Calculations on polar orthorhombic (Pca21) ZrO₂ with Ba on 6.25% of the cation sites and compensating vacancies on 3.12% of the O sites (Zr₃₀Ba₂O₆₂ SQS (one configuration), (111) film strained biaxially by +2%, collective polarization reversal, o-t-o path) with HSE06 on r2SCAN+rVV10 geometries (remark: not checked against measurements; the polar phase is strongly distorted; the tetragonal structure is distorted; the reversed state isn't stable) yield a barrier to reach the tetragonal phase of 13.8 meV per formula unit.
Calculations on polar orthorhombic (Pca21) HfO₂ with Sr on 6.25% of the cation sites and compensating vacancies on 3.12% of the O sites (Hf₃₀Sr₂O₆₂ SQS (one configuration), (111) film strained biaxially by +2%, collective polarization reversal, o-t-o path) with HSE06 on r2SCAN+rVV10 geometries (remark: not checked against measurements; the polar phase is strongly distorted; the tetragonal structure is distorted; the reversed state isn't stable) yield a barrier to reach the tetragonal phase of 15.8 meV per formula unit.